Computed values

Within r2SCAN+rVV10, the etch step (*CH2)SiF(CH3)2 + HCl(g) → *CH3 + SiClF(CH3)2(g) (HCl breaking the last Si-C back bond) on α-cristobalite SiO2(101) slab terminated by 4.9 single Si–OH groups per nm² of surface (lateral cell size: 1.63 nm²) is found to have an E_HOMO − E_vac of the slab before reaction of -7.63 eV, a lowest unoccupied orbital energy of the initial slab on the absolute vacuum scale of -1.11 eV and a difference in outward supercell dipole between the transition state and the starting surface (TS minus surface) of -0.37 e Å.